Simulation summary

Crystal; Symmetry; System; Method; Remark; Mean electron mass [m_e]; experiment
HfNiGe; F-43m; -3.6% biaxial strain in the (001) plane, other dimensions held; DFT (r2SCAN); doubtful; 0.67; -
cubic barium stannate; -; at 5 GPa; DFT (PBE); -; 0.16; BaSnO3 (cubic perovskite, Pm-3m): electron mass = 0.19 m_e (film, 1.6e+19 carriers per cm³, at or below this carrier density)
zinc silicon nitride; #160; under biaxial strain of -0.75% in the (0001) plane; PBE+D3(BJ); -; 0.23; -
PbZn2S2Se; I-4m2; -; DFT (PBEsol); doubtful; 0.55; -